{"compound": "tetragonal Hf₈Rh₃Ag", "space_group": "P4/mmm, tetragonal", "method": "r²SCAN", "optical reflectivity R at 450 nm [%]": 51, "optical reflectivity R at 550 nm [%]": 55, "optical reflectivity R at 633 nm [%]": 50, "optical reflectivity R at 650 nm [%]": 50}
{"compound": "β-Cd₃TeO₆", "method": "r2SCAN + SOC", "magnitude of the valence-band spin splitting [meV]": 0.00, "k-linear spin-splitting coefficient of the valence band [eV Å]": 0.00, "SOC-induced conduction-band spin splitting [meV]": 0.00, "coefficient α of the linear-in-k spin splitting in the conduction band [eV Å]": 0.00}
{"compound": "trigonal BaZrV₂O₈", "space_group": "P-3m1, trigonal", "method": "r2SCAN shifted to the HSE06 gap", "long-wavelength refractive index": 1.93, "ε_inf": 3.72, "589 nm refractive index": 1.98, "long-wavelength Δn": 0.067, "Δn at 589 nm": 0.066, "Abbe value": 25}
{"compound": "monoclinic Cs₂YScTe₄", "space_group": "P2/m, monoclinic", "method": "r2SCAN+rVV10", "average QTAIM charge of Cs [e]": 0.75, "average QTAIM charge of Y [e]": 1.87, "average QTAIM charge of Sc [e]": 1.73, "average QTAIM charge of Te [e]": -1.28}